Calculated properties

| Crystal | System | Theory | Remark | Result |
|---|---|---|---|---|
| Ru(acac)3 → Ru(acac)2 + acac (reactant and products adsorbed on Ru(10-11)) | acac: acetylacetonate | harmonic transition-state theory on RPBE//rev-vdW-DF2 | - | log10 of the reverse rate constant in s⁻¹ at 300 °C, per site at unit coverages 6.9; log10 of the reactive sticking coefficient at 300 °C -5.8 |
| the reaction Al(CH3)3* → Al(CH3)2* + CH3* on Al/Ni-terminated NiAl(110) precovered with 8.5 CO per nm² | 0.94 nm² cell | harmonic transition-state theory on RPBE//rev-vdW-DF2 | the barrier may be far too high, as the top wasn't joined to the reactant; no saddle, as the path falls straight to the products | log10 of the reverse rate constant in s⁻¹ at 300 °C, per site at unit coverages 8.7 |
| SiH3CH3_ad → SiH2CH3_ad + H_ad on the (010) facet of ScSi terminated by both Sc and Si (axis lengths c < a < b) | - | harmonic transition-state theory on r²SCAN+rVV10//rev-vdW-DF2 | the same calculation in rev-vdW-DF2 missed its lab check on barriers; the program warned about an electronic state | log10 of the reverse rate constant in s⁻¹ at 300 °C, per site at unit coverages 9.5 |
| the reaction SiH3I* → SiH2I* + H* on Ru/Si-terminated CsCl-type RuSi(110) | - | harmonic transition-state theory on RPBE//rev-vdW-DF2 | it probably has a faster way to split | log10 of the reverse rate constant in s⁻¹ at 300 °C, per site at unit coverages 10.3; log10 of the reactive sticking coefficient at 300 °C 0.0 |
| the reaction Mo((CH3)3CNH)((CH3)3CN)(NH2)* → Mo((CH3)3CNH)((CH3)3CN)(NH)* + H* on Mo/N-terminated β-Mo2N(001) | - | harmonic transition-state theory on RPBE//rev-vdW-DF2 | - | log10 of the reverse rate constant in s⁻¹ at 300 °C, per site at unit coverages 2.0 |
| loss of one H atom from adsorbed Ti(CH3)2 to the surface, forming Ti(CH2)(CH3)* and H*, on Al-terminated Al3Ti(110) | - | harmonic transition-state theory on r²SCAN+rVV10//rev-vdW-DF2 | the same calculation in rev-vdW-DF2 missed its lab check on barriers; may include the slab's own magnetism; the barrier may be too low, as DFT didn't follow the whole path | log10 of the reverse rate constant in s⁻¹ at 300 °C, per site at unit coverages 7.6 |
| reaction cod* → cyclo[CH2CH2CHCHCH2CHCHCH]* + H* on Cu(111) | cod: 1,5-cyclooctadiene | harmonic transition-state theory on RPBE//rev-vdW-DF2 | - | log10 of the reverse rate constant in s⁻¹ at 300 °C, per site at unit coverages 8.4; log10 of the reactive sticking coefficient at 300 °C -18.1 |
| *HCOOH → *CHOH + *O on Mo(110) predosed with oxygen to 6.2 atoms nm⁻² | surface cell area 1.12 nm² | harmonic transition-state theory on r²SCAN+rVV10//rev-vdW-DF2 | the same calculation in rev-vdW-DF2 missed its lab check on clean surfaces' barriers; the barrier may be too high, as the path starts above the reactants' lowest state | log10 of the reverse rate constant in s⁻¹ at 300 °C, per site at unit coverages -1.0 |
| reaction star-C4* → CCC* + C* on Al/Sc-terminated Al3Sc(111) | star-C4: three bare carbon atoms around a fourth | harmonic transition-state theory on r²SCAN+rVV10//rev-vdW-DF2 | the same calculation in rev-vdW-DF2 missed its lab check on barriers; an adsorbed atom has sunk below the surface | log10 of the reverse rate constant in s⁻¹ at 300 °C, per site at unit coverages -7.3 |
| the reaction SiH(CH3)3* → SiH(CH3)2* + CH3* on W(110) | - | harmonic transition-state theory on RPBE//rev-vdW-DF2 | the path may rise further; it probably has a faster way to split; only an estimate, as no saddle converged; a reactant or product has no intact minimum | log10 of the reverse rate constant in s⁻¹ at 300 °C, per site at unit coverages 5.2 |
| reaction H2O* + O* → 2 OH* on Mo/Si-terminated tetragonal MoSi2(110) | - | harmonic transition-state theory on r²SCAN+rVV10//rev-vdW-DF2 | the same calculation in rev-vdW-DF2 missed its lab check on barriers | log10 of the reverse rate constant in s⁻¹ at 300 °C, per site at unit coverages 11.5 |
| H atom transfer from adsorbed HCN to the Si-terminated (112) surface of tetragonal WSi2, leaving CN* | - | harmonic transition-state theory on r²SCAN+rVV10//rev-vdW-DF2 | the same calculation in rev-vdW-DF2 missed its lab check on barriers | log10 of the reverse rate constant in s⁻¹ at 300 °C, per site at unit coverages 0.3; log10 of the reactive sticking coefficient at 300 °C -0.1 |
| the reaction H2O* + O* → 2 OH* on Ni(111) | - | harmonic transition-state theory on rev-vdW-DF2 | this method missed its lab check on barriers | log10 of the reverse rate constant in s⁻¹ at 300 °C, per site at unit coverages 8.3 |
| H transfer from adsorbed SiH2I2 to the Ni/Si-terminated NiSi(010) surface (unit cell with b < a < c) to give SiHI2* and H* | - | harmonic transition-state theory on r²SCAN+rVV10//rev-vdW-DF2 | the same calculation in rev-vdW-DF2 missed its lab check on barriers; a bond is so stretched that an adsorbate may be little more than its pieces | log10 of the reverse rate constant in s⁻¹ at 300 °C, per site at unit coverages 6.0 |
| surface reaction of acac ligands with adsorbed CH3OH to adsorbed Hacac and CH3O on Rh(111) | Hacac: acetylacetone (enol), acac: acetylacetonate | harmonic transition-state theory on RPBE//rev-vdW-DF2 | - | log10 of the reverse rate constant in s⁻¹ at 300 °C, per site at unit coverages 9.7 |
| the reaction SiN* → N* + Si* on Al-terminated Al3Ta(110) | - | harmonic transition-state theory on RPBE//rev-vdW-DF2 | a lower minimum than the products' lies just after the saddle | log10 of the reverse rate constant in s⁻¹ at 300 °C, per site at unit coverages 12.2 |